Calculated properties

Formula, Space group, Functional, Remark, Result
AgBaLaS3, "Pnma, No. 62", r2SCAN+rVV10, -, ΔE_hull 0.0 meV per atom; cohesive energy 5.10 eV atom⁻¹; calculated density 5.12 g/cm^3
Bi12CaPt4, "Im-3, No. 204", r2SCAN+rVV10, -, incompressibility 76 GPa
In4MgNi2, "R-3m, No. 166", DFT-r2SCAN, -, V/N 20.7 A^3/atom
Al4Ca2Pd3Zn, "P-4m2, No. 115", DFT-r2SCAN, -, mean Bader effective charge QB of Ca 1.42 e; mean Bader effective charge QB of Pd -2.43 e; mean Bader effective charge QB of Zn -0.95 e; mean Bader effective charge QB of Al 1.35 e
KPbCo2Br8, R-3, DFT-r2SCAN, -, Curie-Weiss temperature θCW 63 K
Au6Mg5Sn, "Cmmm, No. 65", DFT-r2SCAN, -, formation energy from the elements -0.51 eV atom⁻¹
TbIrSi3, I4mm, DFT-r2SCAN, -, rigidity modulus 66.4 GPa; Young's modulus E 172 GPa; Poisson ratio (ν) 0.29; calculated density 8.48 g/cm^3; bulk modulus 139 GPa; universal anisotropy 0.06
C18H12N2O2, P-1, r2SCAN + spin-orbit coupling, -, VB spin splitting 0.00 meV; VB spin-splitting coefficient α 0.00 eV Å; spin-orbit-induced spin splitting in the conduction band 0.00 meV; SOC-induced spin-splitting parameter α (conduction band) 0.00 eV Å
AsCu4, "I4/m, No. 87", DFT-r2SCAN, -, Cu–Cu nearest-neighbor distance 2.55 Å; shortest Cu–As bond length 2.57 Å
Sb3SiZr5, "P6_3/mcm, No. 193", DFT-r2SCAN, -, interband contribution to ε2 at 3 eV 14; interband contribution to ε2 at 5 eV 12
C18H9BBrF2N3, "P-1, No. 2", r2SCAN+rVV10 shifted to the HSE06 gap, -, refractive index at 589 nm for light polarized at 43° to b 1.60; principal refractive index at 589 nm (14° from a) 2.27; 589 nm refractive index for polarization 41° off the c-axis 4.01
La3RhZn, "Fmmm, No. 69", DFT-r2SCAN, -, V/N 26.6 A^3/atom
WMo2Te4Se2, P3m1, r2SCAN+rVV10, -, energy separation between the two highest valence bands 0.12 eV
BaSm2S4, Pnma, r2SCAN+rVV10 shifted to the HSE06 gap, 4f levels left out, computed absorption onset relative to the band gap 0.68 eV; optical absorption edge at 10 μm⁻¹ (direct transitions only) 3.85 eV; optical absorption coefficient for vertical transitions at a wavelength of 589 nm 0.00 per μm; ideal solar conversion efficiency of a 0.5 micron thick PV cell without phonon-assisted absorption 3.1 %
AuC2Nb4, "Cmcm, No. 63", DFT-r2SCAN, -, "lightness (L*) 77; CIELAB a* (+ red, − green) 2; b* coordinate in CIELAB colour space 4; CIELAB chroma C* 4"
MgZr3, "P4/mmm, No. 123", DFT-r2SCAN, -, Mg–Mg nearest-neighbor distance 3.16 Å; Zr–Zr nearest-neighbor distance 3.16 Å
Br6PuRbSr, "P-31c, No. 163", r2SCAN+rVV10, -, E(VB) − E(VB−1) in the spin channel of the valence-band maximum 0.00 eV; energy separation between the spin-up and spin-down valence-band maxima 1.85 eV
BaF7FeZn, "P2_1/c, No. 14", r2SCAN+U, -, formation energy from the elements -3.14 eV atom⁻¹
B6Co2Y5, "R-3m, No. 166", DFT-r2SCAN, -, magnitude of the B quadrupole coupling constant 0.486 MHz; highest-frequency B NQR line 0.245 MHz
MoNbRuV, "P4mm, No. 99", DFT-r2SCAN, -, reflectance at a wavelength of 450 nm 59 %; reflectance at a wavelength of 550 nm 62 %; reflectance at a wavelength of 633 nm 63 %; reflectance at a wavelength of 650 nm 64 %
LuPt2Th, "Amm2, No. 38", DFT-r2SCAN, -, interband contribution to ε2 at 3 eV 14; interband contribution to ε2 at 5 eV 9.5
Cd2LiYb3, "P-3m1, No. 164", DFT-r2SCAN, -, shortest Yb–Cd bond length 3.20 Å; shortest Li–Yb bond length 3.26 Å
FeO4P, "P6_422, No. 181", r2SCAN+U, -, computed minimum vertical gap between the valence and conduction bands 3.02 eV
Cd2Cl4F3Rb3, "Imm2, No. 44", r2SCAN+rVV10, -, mean Rb Bader volume 26.9 Å^3; mean Cd Bader volume 14.8 Å^3; mean Cl Bader volume 32.3 Å^3; mean F Bader volume 16.6 Å^3
SrAgGa2Sn, Imm2, DFT-r2SCAN, -, mean Bader effective charge QB of Sr 1.39 e; mean Bader effective charge QB of Ag -0.47 e; mean Bader effective charge QB of Ga -0.19 e; mean Bader effective charge QB of Sn -0.54 e
Mg7Mn5O12, P3m1, DFT-HSE06, -, computed band gap 3.67 eV
LaCuP2, P4/nmm, DFT-r2SCAN, -, formation energy from the elements -0.99 eV atom⁻¹
Ca2F2Te, "I4/mmm, No. 139", r2SCAN shifted to the HSE06 gap, -, computed absorption onset relative to the band gap 1.09 eV; optical absorption edge at 10 μm⁻¹ (direct transitions only) 3.64 eV; optical absorption coefficient for vertical transitions at a wavelength of 589 nm 0.00 per μm; ideal solar conversion efficiency of a 0.5 micron thick PV cell without phonon-assisted absorption 1.2 %
Co3GdP2, "Pmmn, No. 59", DFT-r2SCAN, -, magnetic polarization J 1.22 T; spin polarization ratio at the Fermi level 41 %
Ca7Sb3N2, I4/mmm, r2SCAN+rVV10, -, mean Bader effective charge QB of Ca 1.39 e; mean Bader effective charge QB of Sb -1.95 e; mean Bader effective charge QB of N -1.95 e
Cr3MnTi2, "R-3m, No. 166", DFT-r2SCAN, -, formation energy from the elements 0.04 eV atom⁻¹
La3IrAl3Ge2, P-62m, DFT-r2SCAN, -, λ at the reflectance dip 570 nm; reflectance at the dip minimum 49 %